Simulation summary

[DD-r2SCAN] m-zirconia, iron incorporated on the zirconium sublattice (Fe_Zr), spin-polarized, total moment 5 μB at charge state +1 and 4 μB at charge state 0 (remark: the spin is unsure; a lower electronic state was found; such values missed their lab check): effective mode energy in charge state +1, one-dimensional +1/0 configuration coordinate = 33 meV, relaxation energy in charge state 0, from the equilibrium geometry of charge state +1 = 1.36 eV, dimensionless Huang–Rhys coupling constant S for the defect relaxing in charge state 0 from its charge +1 geometry = 34, effective mode energy in charge state 0, one-dimensional +1/0 configuration coordinate = 35 meV, emission linewidth at 0 K for electron capture by the +1 charge state = 0.56 eV